Compound; Symmetry; System; Functional; Remark; Result
Cu; Fm-3m, cubic; O atoms dispersed at random in the lattice interstices, 2.9 per 100 lattice sites, atoms at rest, averaged over directions; LDA + Kubo-Greenwood on PBEsol geometries; not checked against measurements; "residual resistivity 18.6 μΩ cm; residual resistivity per defect concentration 6.4 μΩ cm per % of sites"
Ru; P63/mmc, hexagonal; P randomly substituted for Ru, 6.2 per 100 lattice sites, atoms at rest, averaged over directions; PBEsol + Kubo-Greenwood; not checked against measurements; "residual resistivity 52.3 μΩ cm; residual resistivity per defect concentration 8.4 μΩ cm per % of sites"
NiSi; Pnma, orthorhombic; chemical (antisite) disorder, long-range order parameter 0.50, where 1 is ordered and 0 random, atoms at rest, averaged over directions; LDA + Kubo-Greenwood on PBEsol geometries; "not checked against measurements; the lattice partly rebuilt itself on relaxing; a cell changed shape, which a film might not allow"; residual resistivity 150 μΩ cm
Ta; Im-3m, cubic; O atoms dispersed at random in the lattice interstices, 12.0 per 100 lattice sites, atoms at rest, averaged over directions; LDA + Kubo-Greenwood on PBEsol geometries; not checked against measurements; "residual resistivity 63.3 μΩ cm; residual resistivity per defect concentration 5.3 μΩ cm per % of sites"
MoSi2; I4/mmm, tetragonal; P randomly substituted for Si, 12.2 per 100 lattice sites, or 18% of the Si sites, atoms at rest, averaged over directions; r²SCAN + Kubo-Greenwood on PBEsol geometries; "not checked against measurements; over 15% unsure, as the sampled cells differ; the extrapolation to zero broadening is over 20% unsure; the host has few or slow carriers, so it may be off severalfold"; "residual resistivity 29.6 μΩ cm; residual resistivity per defect concentration 2.4 μΩ cm per % of sites"
CaAl2; Fd-3m, cubic; Ca randomly substituted for Al, 5.9 per 100 lattice sites, or 9% of the Al sites, atoms at rest, averaged over directions; r²SCAN + Kubo-Greenwood on PBEsol geometries; not checked against measurements; "residual resistivity 76.1 μΩ cm; residual resistivity per defect concentration 13 μΩ cm per % of sites"
WC; P-6m2, hexagonal; Si randomly substituted for W, 11.8 per 100 lattice sites, or 24% of the W sites, atoms at rest, averaged over directions; LDA + Kubo-Greenwood on PBEsol geometries; "not checked against measurements; the true value may be far higher, owing to localization; some light atoms bonded to each other"; "residual resistivity 398 μΩ cm; residual resistivity per defect concentration 34 μΩ cm per % of sites"
Ta2N; P-3m1, trigonal; C randomly substituted for N, 3.0 per 100 lattice sites, or 9% of the N sites, atoms at rest, averaged over directions; PBEsol + Kubo-Greenwood; "not checked against measurements; the extrapolation to zero broadening is over 20% unsure; unreliable and perhaps mostly an artifact, as the method gives even the perfect crystal a sizable resistivity"; "residual resistivity 2.9 μΩ cm; residual resistivity per defect concentration 0.96 μΩ cm per % of sites"
Al3Ni2; P-3m1, trigonal; chemical (antisite) disorder, long-range order parameter 0.00, where 1 is ordered and 0 random, atoms at rest, averaged over directions; LDA + Kubo-Greenwood on PBEsol geometries; "not checked against measurements; the lattice partly rebuilt itself on relaxing; a cell changed shape, which a film might not allow"; residual resistivity 102 μΩ cm
Mo2N; I41/amd, tetragonal; H randomly substituted for N, 3.1 per 100 lattice sites, or 9% of the N sites, atoms at rest, averaged over directions; r²SCAN + Kubo-Greenwood on PBEsol geometries; "not checked against measurements; the perfect host distorts too; even the perfect host changes shape in PBEsol, so it may not keep this structure"; "residual resistivity 47.4 μΩ cm; residual resistivity per defect concentration 15 μΩ cm per % of sites"
AlCo; Pm-3m, cubic; randomly located cobalt vacancy defects (V_Co), 11.8 per 100 lattice sites, or 24% of the Co sites, atoms at rest, averaged over directions; r²SCAN + Kubo-Greenwood on PBEsol geometries; not checked against measurements; "residual resistivity 110 μΩ cm; residual resistivity per defect concentration 9.3 μΩ cm per % of sites"
AlIr; Pm-3m, cubic; randomly located iridium vacancy defects (V_Ir), 6.1 per 100 lattice sites, or 12% of the Ir sites, atoms at rest, averaged over directions; r²SCAN + Kubo-Greenwood on PBEsol geometries; "not checked against measurements; over 15% unsure, as the sampled cells differ; spin-orbit coupling, which is left out, would probably raise it"; "residual resistivity 71.1 μΩ cm; residual resistivity per defect concentration 12 μΩ cm per % of sites"
AlRu; Pm-3m, cubic; S randomly substituted for Al, 6.1 per 100 lattice sites, or 12% of the Al sites, atoms at rest, averaged over directions; PBEsol + Kubo-Greenwood; not checked against measurements; "residual resistivity 22.4 μΩ cm; residual resistivity per defect concentration 3.7 μΩ cm per % of sites"
Mo; Im-3m; randomly placed Si atoms on Mo sites, 3.0 per 100 lattice sites, atoms at rest, averaged over directions; LDA + Kubo-Greenwood on PBEsol geometries; not checked against measurements; "residual resistivity 19.2 μΩ cm; residual resistivity per defect concentration 6.4 μΩ cm per % of sites"
Mo3Si; Pm-3n, cubic; chemical (antisite) disorder, long-range order parameter 0.50, where 1 is ordered and 0 random, atoms at rest, averaged over directions; LDA + Kubo-Greenwood on PBEsol geometries; not checked against measurements; residual resistivity 100 μΩ cm
TiAl3; I4/mmm, tetragonal; Al randomly substituted for Ti, D022 structure, 3.1 per 100 lattice sites, or 12% of the Ti sites, atoms at rest, averaged over directions; LDA + Kubo-Greenwood on PBEsol geometries; not checked against measurements; "residual resistivity 82.8 μΩ cm; residual resistivity per defect concentration 26 μΩ cm per % of sites"
TaC; Fm-3m, cubic; Ti randomly substituted for Ta, 12.0 per 100 lattice sites, or 24% of the Ta sites, atoms at rest, averaged over directions; LDA + Kubo-Greenwood on PBEsol geometries; not checked against measurements; "residual resistivity 3.7 μΩ cm; residual resistivity per defect concentration 0.31 μΩ cm per % of sites"
NbAl3; I4/mmm, tetragonal; randomly located aluminum vacancy defects (V_Al), D022 structure, 6.2 per 100 lattice sites, or 8% of the Al sites, atoms at rest, averaged over directions; r²SCAN + Kubo-Greenwood on PBEsol geometries; "not checked against measurements; unreliable and perhaps mostly an artifact, as the method gives even the perfect crystal a sizable resistivity; the host has few or slow carriers, so it may be off severalfold"; "residual resistivity 161 μΩ cm; residual resistivity per defect concentration 26 μΩ cm per % of sites"
Al2Cu; I4/mcm, tetragonal; randomly located aluminum vacancy defects (V_Al), 2.9 per 100 lattice sites, or 4% of the Al sites, atoms at rest, averaged over directions; PBEsol + Kubo-Greenwood; not checked against measurements; "residual resistivity 12.8 μΩ cm; residual resistivity per defect concentration 4.5 μΩ cm per % of sites"
amorphous phase of Ti80Si20; -; melt-quenched, atoms at rest; r²SCAN + Kubo-Greenwood on PBEsol geometries; "this method missed its lab check on glasses; a learned potential made the glass"; residual resistivity 188 μΩ cm
amorphous phase of Ti54B36N10; -; melt-quenched, atoms at rest; PBEsol + Kubo-Greenwood; "the same calculation in r2SCAN missed its lab check on glasses; some light atoms bonded to each other; a learned potential made the glass"; residual resistivity 208 μΩ cm
AlRh; Pm-3m, cubic; Ru randomly substituted for Rh, 2.8 per 100 lattice sites, or 6% of the Rh sites, atoms at rest, averaged over directions; PBEsol + Kubo-Greenwood; "not checked against measurements; the extrapolation to zero broadening is over 20% unsure; may be somewhat high, as the method gives the perfect crystal a resistivity too"; "residual resistivity 4.0 μΩ cm; residual resistivity per defect concentration 1.4 μΩ cm per % of sites"
CoSi2; Fm-3m, cubic; C atoms dispersed at random in the lattice interstices, 12.1 per 100 lattice sites, begun on the site that a DFT search chose, atoms at rest, averaged over directions; LDA + Kubo-Greenwood on PBEsol geometries; "not checked against measurements; the interstitials may not be on their most stable site; another site could change it twofold or more; the lattice partly rebuilt itself on relaxing; some light atoms bonded to each other; not fully relaxed"; "residual resistivity 140 μΩ cm; residual resistivity per defect concentration 12 μΩ cm per % of sites"
ZrN; Fm-3m, cubic; Cl randomly substituted for N, 5.8 per 100 lattice sites, or 12% of the N sites, atoms at rest, averaged over directions; r²SCAN + Kubo-Greenwood on PBEsol geometries; not checked against measurements; "residual resistivity 36.1 μΩ cm; residual resistivity per defect concentration 6.3 μΩ cm per % of sites"
RuSi; Pm-3m, cubic; O atoms dispersed at random in the lattice interstices, 2.8 per 100 lattice sites, atoms at rest, averaged over directions; r²SCAN + Kubo-Greenwood on PBEsol geometries; not checked against measurements; "residual resistivity 60.5 μΩ cm; residual resistivity per defect concentration 21 μΩ cm per % of sites"
amorphous Ir65B35; -; melt-quenched, atoms at rest; LDA + Kubo-Greenwood on PBEsol geometries; "the same calculation in r2SCAN missed its lab check on glasses; a learned potential made the glass"; residual resistivity 134 μΩ cm
ZrAl3; I4/mmm, tetragonal; randomly located aluminum vacancy defects (V_Al), D023 structure, 12.0 per 100 lattice sites, or 16% of the Al sites, atoms at rest, averaged over directions; PBEsol + Kubo-Greenwood; "not checked against measurements; a cell changed shape, which a film might not allow; not fully relaxed"; "residual resistivity 172 μΩ cm; residual resistivity per defect concentration 14 μΩ cm per % of sites"
ScSi; Cmcm, orthorhombic; randomly located silicon vacancy defects (V_Si), 6.2 per 100 lattice sites, or 12% of the Si sites, atoms at rest, averaged over directions; LDA + Kubo-Greenwood on PBEsol geometries; "not checked against measurements; run without spin, though such a defect may be magnetic"; "residual resistivity 126 μΩ cm; residual resistivity per defect concentration 20 μΩ cm per % of sites"
amorphous phase of Cu80P20; -; melt-quenched, atoms at rest; LDA + Kubo-Greenwood on PBEsol geometries; "the same calculation in r2SCAN missed its lab check on glasses; a learned potential made the glass"; residual resistivity 141 μΩ cm
Al3Pt2; P-3m1, trigonal; randomly located aluminum vacancy defects (V_Al), 6.0 per 100 lattice sites, or 10% of the Al sites, atoms at rest, averaged over directions; LDA + Kubo-Greenwood on PBEsol geometries; "not checked against measurements; spin-orbit coupling, which is left out, would probably raise it"; "residual resistivity 44.8 μΩ cm; residual resistivity per defect concentration 7.5 μΩ cm per % of sites"
Ni2Si; Pnma, orthorhombic; Si randomly substituted for Ni, 12.0 per 100 lattice sites, or 18% of the Ni sites, atoms at rest, averaged over directions; r²SCAN + Kubo-Greenwood on PBEsol geometries; "not checked against measurements; many defects may have changed form on relaxing; a cell changed shape, which a film might not allow"; "residual resistivity 90.2 μΩ cm; residual resistivity per defect concentration 7.5 μΩ cm per % of sites"
WSi2; I4/mmm, tetragonal; P randomly substituted for Si, 5.8 per 100 lattice sites, or 9% of the Si sites, atoms at rest, averaged over directions; r²SCAN + Kubo-Greenwood on PBEsol geometries; "not checked against measurements; over 15% unsure, as the sampled cells differ; the extrapolation to zero broadening is over 20% unsure; the host has few or slow carriers, so it may be off severalfold"; "residual resistivity 29.0 μΩ cm; residual resistivity per defect concentration 5.0 μΩ cm per % of sites"